## indium arsenide, Ga dopant on an In site (Ga_In), charge state 0, 1×10²⁰ defects per cm³
PBEsol (partly with r²SCAN force constants) + T-matrix and Boltzmann transport results
remark: the same calculation in r2SCAN missed its lab check; the host's gap nearly or wholly closes in this functional
mean phonon-defect scattering rate τ⁻¹ at a frequency of 0.5 THz: 0.030 ns⁻¹
mean phonon-defect scattering rate τ⁻¹ at a frequency of 1 THz: 1.2 ns⁻¹
mean phonon-defect scattering rate τ⁻¹ at a frequency of 1.5 THz: 21 ns⁻¹
mean phonon-defect scattering rate τ⁻¹ at a frequency of 2 THz: 35 ns⁻¹

## gallium arsenide, C dopant on a Ga site (C_Ga), 1×10²⁰ cm⁻³ of defects in the +1 charge state, neglecting phonon-carrier scattering
HSE06 (partly with r²SCAN force constants) + T-matrix and Boltzmann transport results
remark: the same calculation in r2SCAN missed its lab check on dopants that give free carriers; the defect's scattering is probably a little low
mean phonon-defect scattering rate τ⁻¹ at a frequency of 0.5 THz: 0.013 ns⁻¹
mean phonon-defect scattering rate τ⁻¹ at a frequency of 1 THz: 0.26 ns⁻¹
mean phonon-defect scattering rate τ⁻¹ at a frequency of 1.5 THz: 2.3 ns⁻¹
mean phonon-defect scattering rate τ⁻¹ at a frequency of 2 THz: 19 ns⁻¹
mean phonon-defect scattering rate τ⁻¹ at a frequency of 3 THz: 73 ns⁻¹
mean phonon-defect scattering rate τ⁻¹ at a frequency of 4 THz: 63 ns⁻¹

## aluminum nitride, vanadium dopant on an Al site, neutral defect with 2 unpaired electrons, concentration 1 × 10²⁰ cm⁻³
PBEsol (partly with r²SCAN force constants) + T-matrix and Boltzmann transport results
remark: the same calculation in r2SCAN missed its lab check; leaves out scattering by the defect's spin or reorientation
mean phonon-defect scattering rate τ⁻¹ at a frequency of 2 THz: 0.55 ns⁻¹
mean phonon-defect scattering rate τ⁻¹ at a frequency of 3 THz: 6.0 ns⁻¹
mean phonon-defect scattering rate τ⁻¹ at a frequency of 4 THz: 120 ns⁻¹
mean phonon-defect scattering rate τ⁻¹ at a frequency of 6 THz: 130 ns⁻¹
mean phonon-defect scattering rate τ⁻¹ at a frequency of 8 THz: 71 ns⁻¹
mean phonon-defect scattering rate τ⁻¹ at a frequency of 12 THz: 48 ns⁻¹

## zinc-blende Ge0.5Si0.5, Ru dopant on a Si site (Ru_Si), ordered approximant, 1×10²⁶ neutral defects/m³
r²SCAN + T-matrix and Boltzmann transport results
remark: this method missed its lab check; the real, disordered material conducts heat much less well
mean phonon-defect scattering rate τ⁻¹ at a frequency of 0.5 THz: 0.014 ns⁻¹
mean phonon-defect scattering rate τ⁻¹ at a frequency of 1 THz: 0.26 ns⁻¹
mean phonon-defect scattering rate τ⁻¹ at a frequency of 1.5 THz: 2.1 ns⁻¹
mean phonon-defect scattering rate τ⁻¹ at a frequency of 2 THz: 25 ns⁻¹
mean phonon-defect scattering rate τ⁻¹ at a frequency of 3 THz: 70 ns⁻¹
mean phonon-defect scattering rate τ⁻¹ at a frequency of 4 THz: 54 ns⁻¹